According to HSE06+D3, CuAlGe2P4 [I-42m] has a net spin moment of 0.00 μB per atom.
According to Ziman's formula (on r2SCAN's electron-phonon coupling, with PBEsol's spin-orbit correction), CsHf3Bi4Sb [#156] has a phonon-limited TCR at 300 K (r2SCAN, including any SOC correction) of 0.341 % per K.
At the HSE06 hybrid DFT level, NaGaSnO4 [#62] shows a calculated smallest valence-to-conduction band separation at the same k-point of 3.48 eV and a calculated electronic band gap E_g with SOC included of 3.43 eV.
According to Meep, on r2SCAN with the gap of HSE06, MgHf2RhPd2Sb3 [#156] has a wire-grid polarizer extinction ratio at 365 nm of 47.4 dB and a WGP transmission T (λ = 365 nm) of 61 %.
According to HSE06 hybrid DFT, Sr2TmTaO6 [#14] (remark: 4f levels left out) has a calculated smallest valence-to-conduction band separation at the same k-point of 5.55 eV.
According to r2SCAN meta-GGA, a (130) slab of FeAl4N5 [#82] has a γ_surf of 2.71 J/m2.
According to r2SCAN's bands fitted to HSE06's (with spin-orbit coupling), Sc3InS6 [#146] has a HSE06+SOC band gap of the bands used of 2.38 eV.
According to r2SCAN meta-GGA, Li2ZnGa [#215] has a width of the transparency window above the lowest plasmon of 0.00 eV, a hyperbolic window width ΔE of 0.00 eV, a chroma √(a*² + b*²) of 22, a lightness index L* of 62, a CIELAB a* of 2 and a CIELAB b* of -22.
According to vdW-DF3-opt2, zinc pertechnetate [#147] has a volumetric mass density of 3.76 g/cm^3 and a signed distance to the hull of all other phases (positive above) of -82 meV atom⁻¹.
At the r2SCAN+rVV10 level, Cu2Ag2Sn [#83] shows a net spin moment of 0.00 μB per atom.
At the strained cells' stresses (r2SCAN) level, NaSn3P3 [#26] (temperature: 300, bands: hse06, carriers: holes, doping: 19) shows a longitudinal (P-wave) modulus fed into AMSET of 49 GPa.
According to r2SCAN meta-GGA, La2MgO4 [#64] has a compression modulus of 129 GPa.